Calculated properties

r2SCAN meta-GGA predicts that AgBa₂O₆Pu in I4/m, tetragonal has an energy separation to the next valence band of the same spin of 0.00 eV.
r2SCAN meta-GGA gives Rb₂Rh₃S₄ in Fmmm, orthorhombic an energy separation to the next valence band of the same spin of 0.01 eV.